| Crystal | Space group | System | Functional | Result |
|---|---|---|---|---|
| FeB-type NiY (001) surface | - | 8.1 Å thick film | PBEsol | avg. NN distance rNN 2.571 Å; film thickness measured between the outermost atomic centers 6.817 Å; minimum nearest-neighbour distance 2.398 Å |
| IrO2 | - | (100) film, about 11 Å thick, with Se for the outermost O | PBEsol | avg. NN distance rNN 2.010 Å; thickness excluding van der Waals radii 12.08 Å; shortest interatomic distance between a substituted site and the remainder of the film 2.301 Å |
| Pt | - | (111)-oriented slab, t ≈ 12 Å, outermost Pt atoms replaced with Ni | PBE | avg. NN distance rNN 2.618 Å; thickness excluding van der Waals radii 8.660 Å; shortest interatomic distance between a substituted site and the remainder of the film 2.571 Å |
| TiZrHfN3 (010) surface | No. 44 | 8.9 Å thick film | PBEsol | avg. NN distance rNN 2.128 Å; film thickness measured between the outermost atomic centers 6.781 Å; minimum nearest-neighbour distance 2.040 Å |
| AlNbO4 | Pnc2 | (010) surface, 6.9 Å film | PBEsol | avg. NN distance rNN 1.826 Å; film thickness measured between the outermost atomic centers 6.682 Å; minimum nearest-neighbour distance 1.793 Å |
| AlRu2Nb (110) surface | No. 123 | 4.3 Å thick film | LDA | avg. NN distance rNN 2.537 Å; film thickness measured between the outermost atomic centers 2.308 Å; minimum nearest-neighbour distance 2.526 Å |
| tetragonal WMgSr2O6 (100) surface | - | 11.0 Å thick film | r²SCAN | avg. NN distance rNN 2.007 Å; film thickness measured between the outermost atomic centers 10.67 Å; minimum nearest-neighbour distance 1.808 Å |
| InGa3AsPSb2 | Cm | (010) surface, 4.2 Å film | PBEsol | avg. NN distance rNN 2.436 Å; film thickness measured between the outermost atomic centers 3.164 Å; minimum nearest-neighbour distance 2.290 Å |
| ReMo2 (001) surface | No. 69 | 13.2 Å thick film | PBEsol | avg. NN distance rNN 2.645 Å; film thickness measured between the outermost atomic centers 10.87 Å; minimum nearest-neighbour distance 2.620 Å |
| InBi | P4/nmm | (100) surface, 5.0 Å film | PBE | avg. NN distance rNN 3.237 Å; film thickness measured between the outermost atomic centers 2.831 Å; minimum nearest-neighbour distance 3.226 Å |
| orthorhombic CrB (001) surface | - | 4.3 Å thick film | PBEsol | avg. NN distance rNN 1.919 Å; film thickness measured between the outermost atomic centers 2.893 Å; minimum nearest-neighbour distance 1.742 Å |
| InAl2N3 (10-10) surface | No. 164 | 7.9 Å thick film | PBE | avg. NN distance rNN 1.942 Å; film thickness measured between the outermost atomic centers 6.902 Å; minimum nearest-neighbour distance 1.849 Å |